Relaxed structures from a DFT study of W on In's site next to a vacancy of Ga in InGaZnO4 (P2/m)

They can include metastable forms and reference structures, such as a clean host or a free molecule. Learned potentials proposed many of the starting structures, and made any amorphous part.

A periodic cell (Ga23In23O96WZn24), relaxed in HSE06:
167
Lattice="-6.6269 -7.6318 8.5523 -6.6422 7.5823 -8.6074 -3.3892 -9.5682 -8.6349" pbc="T T T"
O -9.95 -1.999 -14.924
Ga -8.336 -2.937 -14.691
O -13.333 -5.794 -12.827
O -6.709 -5.793 -12.815
O -10.044 -0.108 -12.779
O -9.999 -5.783 -12.695
O -11.668 -2.936 -12.703
O -8.323 -2.916 -12.741
In -11.668 -4.845 -11.706
In -8.362 -4.829 -11.694
In -10.033 -1.972 -11.69
In -8.363 0.914 -11.748
In -6.758 -1.923 -11.388
O -11.715 -6.758 -10.711
O -6.619 -3.901 -10.744
O -8.48 -0.94 -10.665
O -8.349 -6.711 -10.571
O -10.013 -3.876 -10.58
O -6.591 -1.839 -8.882
Zn -11.7 -6.733 -8.724
Zn -6.612 -3.819 -8.656
Zn -8.36 -0.968 -8.663
Ga -13.361 -9.637 -8.629
Ga -6.715 -9.588 -8.623
Ga -14.965 -6.775 -8.634
Ga -8.343 -6.698 -8.626
Zn -4.999 -6.679 -8.645
Ga -10.016 -3.874 -8.624
Ga -6.702 1.861 -8.636
O -8.393 -4.819 -8.454
O -13.361 -7.782 -8.42
O -6.768 -7.721 -8.413
O -10.068 -1.992 -8.441
Ga -5.039 -0.977 -8.399
O -6.737 3.739 -8.428
O -9.961 -7.609 -8.316
O -11.603 -4.81 -8.326
O -8.32 0.984 -8.307
O -5.155 -4.875 -8.113
O -13.358 -9.67 -6.451
O -9.96 -9.551 -6.48
O -10.04 -3.875 -6.47
O -11.684 -1.015 -6.489
O -6.758 -9.616 -6.437
O -8.387 -6.723 -6.43
O -6.7 -3.673 -6.367
O -8.274 -0.954 -6.415
O -5.267 -0.99 -6.422
O -6.707 1.847 -6.441
O -8.344 4.685 -6.424
O -15.005 -6.881 -6.332
O -4.96 -6.761 -6.259
O -11.597 -6.705 -6.279
O -13.205 -3.786 -6.342
O -9.92 1.901 -6.283
O -4.922 4.753 -6.291
Ga -8.36 -10.517 -6.22
Ga -9.979 -7.67 -6.203
Ga -11.644 -4.8 -6.191
Ga -5.032 -4.8 -6.245
Zn -3.358 -1.972 -6.185
Ga -8.312 0.943 -6.151
Zn -11.65 -10.544 -6.146
Zn -5.038 -10.541 -6.095
Zn -6.68 -7.668 -6.082
Ga -3.352 -7.69 -6.115
Zn -8.324 -4.77 -6.095
Zn -10 -1.947 -6.073
Zn -6.653 3.777 -6.054
Zn -13.301 -7.737 -6.04
Zn -5.019 0.935 -5.999
O -3.452 -3.901 -5.861
Ga -6.755 -1.91 -5.892
O -8.519 -10.386 -4.223
O -9.968 -7.865 -4.232
O -14.837 -4.858 -4.186
O -5.242 -4.877 -4.235
O -11.623 -4.814 -4.23
O -13.26 -1.952 -4.184
O -8.296 0.887 -4.192
O -9.986 -13.32 -4.063
O -11.381 -10.413 -4.124
O -6.74 -7.704 -4.053
O -8.341 -4.785 -4.095
O -9.943 -1.916 -4.082
O -6.718 -1.918 -4.052
O -3.345 -1.786 -4.131
O -11.616 0.915 -4.077
O -13.22 -7.8 -4.001
O -4.974 0.944 -4.029
In -3.397 -3.853 -3.494
In -11.697 -12.502 -3.184
In -11.636 -6.691 -3.179
In -8.305 -12.476 -3.104
In -6.659 -9.572 -3.084
In -8.348 -6.697 -3.134
In -5.042 -6.701 -3.116
In -13.314 -3.873 -3.103
In -9.993 -3.849 -3.11
In -11.633 -1.007 -3.065
In -1.682 -0.974 -3.068
In -9.952 1.851 -3.109
In -6.642 1.876 -3.053
W -10 -9.652 -3.029
In -6.69 -3.876 -3.023
In -8.337 -0.977 -2.978
In -4.977 -0.973 -3.014
In -3.318 1.878 -3.02
O -8.544 -8.747 -2.153
O -3.4 -5.669 -2.199
O -4.973 -2.938 -2.157
O -11.681 -14.348 -2.105
O -6.748 -11.461 -2.138
O -9.918 -11.188 -2.129
O -11.298 -8.705 -2.105
O -10.008 -5.827 -2.13
O -11.643 -2.943 -2.085
O -8.344 -14.342 -1.997
O -5.051 -8.593 -1.976
O -13.289 -5.804 -2.019
O -1.705 -2.871 -1.994
O -6.663 -0.021 -2.021
O -6.718 -5.793 -1.949
O -8.344 -2.923 -1.934
O -9.978 -0.036 -1.943
O -3.317 -0.01 -1.918
Zn -3.354 -5.693 -0.232
Zn -4.962 -2.899 -0.198
Zn -6.721 -11.469 -0.091
Zn -9.98 -5.81 -0.118
Zn -11.627 -2.923 -0.102
Ga -1.705 -2.879 -0.077
Zn -13.263 -0.064 -0.082
Zn -6.628 -0.005 -0.051
Zn -8.353 -8.637 -0.017
Ga -5.034 -8.596 -0.027
Ga -6.668 -5.758 -0.012
Ga -8.32 -2.925 -0.008
O -11.726 -6.73 0.105
O -6.63 -9.515 0.194
O -5.039 -6.702 0.163
O -6.685 -3.862 0.174
O -8.359 -1.047 0.183
O -1.727 -1.007 0.222
O -9.924 -15.285 0.271
O -8.177 -12.603 0.321
O -8.258 -6.672 0.279
O -9.912 -3.859 0.313
O -3.295 -3.795 0.331
O -11.557 -0.996 0.296
O -4.913 -0.983 0.293
O -10.05 -9.333 0.396
O -6.688 -5.741 2.154
O -8.333 -2.922 2.194
Zn -8.36 -12.432 2.316
O -8.179 -8.547 2.304
O -9.912 -5.754 2.252
Ga -9.944 -3.867 2.421
Ga -3.298 -3.806 2.444
O -4.914 -2.818 2.36
Ga -6.614 -9.53 2.497
Ga -8.277 -6.691 2.47
Zn -4.982 -6.67 2.533
Zn -6.61 -3.82 2.537
O -8.282 -6.654 4.415
In -6.626 -5.747 5.571
O -6.666 -7.663 6.537
